Calculated properties

an isolated Ru adatom on Cu(111) covered with 0.25 ML of S was studied in RPBE (remark: not checked against measurements; functionals disagree on its spin; the added element's arrangement is assumed), where its activation energy for adatom hopping along the easiest direction equals 0.790 eV.
a single Cu adatom on one layer of pseudomorphic Al on Ru(0001) was studied in PBEsol (remark: not checked against measurements; the added element's arrangement is assumed), where its activation energy for adatom hopping along the easiest direction equals 0.074 eV.